Simulation summary

Task: estimate the mTASK result for tetragonal FeO2 [P42nm, tetragonal] (+0.8% uniaxial strain along [100]).
Answer: largest on-site spin moment 3.413 μ_B